Simulation summary

We ran PBE on the (0001) surface plane of hexagonal Mg3Au [P6_3/mmc] (8.6 Å thick film) and found that its average DOS within approximately ±0.2 eV of the Fermi level is 0.380 states/eV per atom. We ran PBEsol on monoclinic ordered Ta1.5Nb1.5CN2 [Cm] (remark: doubtful: it includes the strain energy of another functional's geometry) and found that its E_f is -1.15 eV/atom. When monoclinic ordered Zr0.5Ti0.5S2 [P2_1/m] is calculated with LDA, the calculated largest energy gap near the Fermi level is 0.371 eV and the calculated energy of the lowest unoccupied state relative to the highest occupied state is 0.371 eV. We ran PBE+D3(BJ) on a freestanding sheet of monoclinic HfSn4S10 [C2/m] (2L) (remark: doubtful: the k-mesh, or the interpolation on it, may be too coarse) and found that its m_e* is 0.81 m_e. We ran LDA on the (010) surface of TiAl2 [Cmmm] (12.1 Å film) and found that its E_vac − E_F is 4.20 eV. When the (010) surface of Ti2HfCN2 [Imm2] (8.7 Å film) is calculated with PBEsol, the surface formation energy is 1.60 J/m^2. We ran HSE06@PBE on the (010) surface plane of monoclinic Pb2SnS3 [P2_1/m] (6.3 Å thick film) and found that its ionization potential is 4.66 eV. When a freestanding sheet of rhombohedral BiSbI6 [R3] (1-layer) is calculated with PBE+D3(BJ), the CBM depth below vacuum is 3.90 eV. When the (10-10) surface plane of alpha-Zr [P6_3/mmc] (11.0 Å thick film) is calculated with RPBE, the average DOS within approximately ±0.2 eV of the Fermi level is 1.355 states/eV per atom. We ran LDA on monoclinic ordered GeS0.5Se0.25Te0.25 [Cm] and found that its calculated E_gap is 0.74 eV. When Al2NP [P3m1] is calculated with PET-OMat-S (machine-learned potential), the E_f is -0.71 eV/atom. When orthorhombic Ga3BNP3 [Amm2] is calculated with r²SCAN+D3(BJ), the E_f is -0.38 eV/atom. When the (010) surface plane of wolframite-type ScTaO4 (11.4 Å thick film) is calculated with PBEsol, the ionization potential is 7.03 eV. We ran PBEsol on Mg substituting for Au (next to 4 Bi and 8 Pd) in Pd6Au3In2Bi [Fmmm] (1 in 6) and found that its substitution energy is -1.00 eV. When the (100) surface plane of tetragonal ordered InSb0.5As0.5 [P-4m2] (11.4 Å thick film) is calculated with PBE, the surface formation energy is 0.39 J/m^2. When a neutral germanium-site vacancy (V_Ge) (4-fold site) in rhombohedral ordered Ge1.5Si1.5N4 [R-3m] (28-atom simulation cell, with respect to the elemental phases) is calculated with MACE-MPA-0 (machine-learned potential), the E_form is 5.50 eV.